Computed values

Calculations on hexagonal samarium(III) oxide (0001) (space group P-3m1) (5.8 Å film) with GGA-PBEsol yield a density of electronic states g(E) within roughly 0.2 eV on either side of the Fermi level of 2.654 states/eV per atom, a spin polarisation in the vicinity of the Fermi level of 100 % and a largest atomic spin magnetic moment of 4.961 μB.

With SCAN+rVV10, we obtain for a Zn atom occupying an Ag lattice site in Ni3AgCu2Sn2 (space group P-4m2) (1 in 4) (remark: doubtful: it includes the strain energy of another functional's geometry) a substitutional energy of -0.4 eV.

With r2SCAN+SOC, we obtain for an Os atom occupying a Ru lattice site in SrRuGe3 (space group I4mm) (1 in 5) a density of electronic states g(E) within roughly 0.4 eV on either side of the Fermi level of 0.512 states/eV per atom.

With r2SCAN meta-GGA, we obtain for a La atom occupying a Sr lattice site (14-fold site) in Sr5As3 (space group P63/mcm) (1 in 30) a density of electronic states g(E) within roughly 0.4 eV on either side of the Fermi level of 0.252 states/eV per atom.